crystal; symmetry; method; mass density [g/cm3]; average nearest-neighbor distance ⟨d_NN⟩ [Å]; lattice constant a [Å]; average distance from the Bi site to its 8 nearest neighbors [Å]
Ba2AuBi; Fm-3m, cubic; r²SCAN; 7.776; 3.614; 8.346; 3.614